DFT results

SrTiO3, Cu migration by the interstitial mechanism, tetragonal, charge +1
functional: RPA+ on r²SCAN's orbitals
remark: this method missed its lab check
migration barrier (in all three dimensions): 1.18 eV

Hg2Cd2ZnSe5 (space group I-4m2), (001) surface, ending in half a plane of Hg over Se and Cd, from the bulk band edges
functional: DFT-HSE06
electron affinity: 4.88 eV